Computed values

Formula  Symmetry  Theory  Remark  Mixing energy relative to Cu and Fe in the Fm-3m structure [meV/atom]
FeCu  P4/mmm  DFT (PBEsol)  doubtful: the cell and its end members may not have kept one structure  131.9